DFT results

Task: estimate the r²SCAN+rVV10 result for a sheet of H3CdSI3 (P1) (1 layer).
Answer: calculated band gap 3.3 eV